Simulation summary

With r²SCAN, we obtain for an O atom (bonded to 2 In, 1 Ga and 1 Zn; 3.52 Å from the defect) at interstitial H (charge +1; as a hydroxyl; nearest metals In at 2.5 Å, Ga at 2.7 Å, In at 2.7 Å, In at 2.9 Å and Ga at 2.9 Å) in a-In–Ga–Zn–O with cation ratio In:Ga:Zn = 2:1:2 (remark: such values missed their lab check; a learned potential made the glass) a ¹⁷O QCC (C_Q) of -1.97 MHz and an electric-field-gradient (EFG) asymmetry η of 0.79.

With r²SCAN, we obtain for an O atom (bonded to 2 In and 2 Ga at 1.88 to 2.44 Å) in amorphous In-Ga oxide (In:Ga = 3:1) (defect-free, quenched sample 1) (remark: such values missed their lab check; a learned potential made the glass) a ¹⁷O QCC (C_Q) of -2.28 MHz and an electric-field-gradient (EFG) asymmetry η of 0.79.

With LAK on r2SCAN geometries, we obtain for an O atom (bonded to 2 In, 1 Ga and 1 Zn; to 1 In, 1 Ga and 1 Zn without the defect; 3.63 Å from the defect) at an O vacancy (charge +2; the missing O was bonded to 1 In and 3 Zn; nearest metals Zn at 2.0 Å, In at 2.2 Å, Zn at 2.4 Å, Zn at 2.7 Å and Zn at 3.3 Å) in amorphous InGaZnO4 (remark: such values missed their lab check; a learned potential made the glass; includes a lasting rearrangement of the glass) a ¹⁷O QCC (C_Q) of -2.96 MHz.

Calculations on an O atom (bonded to 2 In and 1 Ga at 1.86 to 2.20 Å) in a-In–Ga–Zn–O with cation ratio In:Ga:Zn = 3:1:1 (defect-free, quenched sample 2) with LAK on r2SCAN geometries (remark: such values missed their lab check; a learned potential made the glass) yield a ¹⁷O QCC (C_Q) of 4.59 MHz.

With r²SCAN, we obtain for an O atom (bonded to 3 In and 1 Zn; 2.92 Å from the defect) at interstitial H (charge +1; as a hydroxyl; nearest metals Zn at 2.3 Å, Zn at 2.3 Å, Zn at 2.5 Å, In at 2.6 Å and In at 2.7 Å) in a-In–Ga–Zn–O with cation ratio In:Ga:Zn = 3:1:2 (remark: such values missed their lab check; a learned potential made the glass) a ¹⁷O QCC (C_Q) of 1.32 MHz and an electric-field-gradient (EFG) asymmetry η of 0.47.

With r2SCAN with semicore states, we obtain for an O atom (bonded to 3 In and 1 Zn at 2.08 to 2.27 Å) in a-In–Ga–Zn–O with cation ratio In:Ga:Zn = 5:1:6 (defect-free, quenched sample 3) (remark: such values missed their lab check; a learned potential made the glass) a ¹⁷O QCC (C_Q) of 2.00 MHz.

With r²SCAN, we obtain for an O atom (bonded to 3 In at 2.05 to 2.12 Å) in a-In–Ga–Zn–O with cation ratio In:Ga:Zn = 4:2:3 (defect-free, quenched sample 3) (remark: such values missed their lab check; a learned potential made the glass) a ¹⁷O QCC (C_Q) of 4.54 MHz and an electric-field-gradient (EFG) asymmetry η of 0.16.

Calculations on an O atom (bonded to 2 Ga and 1 Zn at 1.81 to 2.08 Å) in a-In–Ga–Zn–O with cation ratio In:Ga:Zn = 2:2:1 (defect-free, quenched sample 6) with r2SCAN with semicore states (remark: such values missed their lab check; a learned potential made the glass) yield a ¹⁷O QCC (C_Q) of 4.90 MHz.